First-principles data

Within r²SCAN+rVV10, the (110) surface of Ce3Ni3Sb4 (space group I-43d) is found to have a non-dissociative NH3 adsorption energy E_ads with the chosen functional of -1.18 eV.